Simulation summary

According to PBEsol ΔSCF, triclinic Ca2(PF6)2ClF (No. 2) has a Ce³⁺ Stokes shift of 0.16 eV.